| Compound | Space group | Method | Result |
|---|---|---|---|
| KAg2BiF8 | P-1 | r²SCAN shifted to the HSE06 gap | refractive index at 589 nm (at 35° from a) 1.65; refractive index at 589 nm (at 50° from b) 1.91; refractive index at 589 nm (at 40° from c) 1.93 |
| Bi5Nb3O15 | Pnc2 | r²SCAN+rVV10 shifted to the HSE06 gap | refractive index at 589 nm (along a) 2.38; refractive index at 589 nm (along b) 2.43; refractive index at 589 nm (along c) 2.37 |